When one P atom captured by the Al monovacancy in AlCo (space group Pm-3m, #221) is calculated with r2SCAN (remark: not checked against measurements; run without spin, though r2SCAN would give the crystal moments; the small cell strains the interstitial, raising its energy), the log₁₀(N_vac/N_host) for a trapped P fraction of 0.5 at T = 100 °C is -114.3, the log₁₀(N_vac/N_host) for a trapped P fraction of 0.5 at T = 400 °C is -63.2 and the log₁₀(N_vac/N_host) for a trapped P fraction of 0.5 at T = 800 °C is -39.5. When P trapped at a vacancy of C in TiC (space group Fm-3m) is calculated with PBEsol on rescaled r2SCAN geometries (remark: not checked against measurements; the lowest interstitial has a host atom off its site, which may take a high barrier to reach; in the undisturbed crystal it would dissolve less, bind to vacancies more strongly and perhaps move faster), the log₁₀(N_vac/N_host) for a trapped P fraction of 0.5 at T = 100 °C is -46.7, the log₁₀(N_vac/N_host) for a trapped P fraction of 0.5 at T = 400 °C is -25.4 and the log₁₀(N_vac/N_host) for a trapped P fraction of 0.5 at T = 800 °C is -15.5.